| compound | theory | remark | result |
|---|---|---|---|
| LaN (100) (Fm-3m) with a Cr2AlC (0001) (P6_3/mmc) overlayer | r²SCAN+rVV10 | this method failed a lab check: work of separation | ideal work of separation 2.29 J m-2 |
| Ga4GeO8 (001) (C2/m) with a Zr (10-11) (P6_3/mmc) overlayer | r²SCAN+rVV10 | this method failed a lab check: work of separation | ideal work of separation 3.74 J m-2 |
| TiN (100) (Fm-3m) with a TiRe (100) (Pm-3m) overlayer | r²SCAN+rVV10 | - | ideal work of separation 5.99 J m-2; shortest interatomic distance across the interface 2.06 Å; work function of TiRe minus that of TiN 1.65 eV |
| GaSb (110) (F-43m) with a LaPt2 (110) (Fd-3m) overlayer | r²SCAN+rVV10 | this method failed a lab check: work of separation | ideal work of separation 1.84 J m-2 |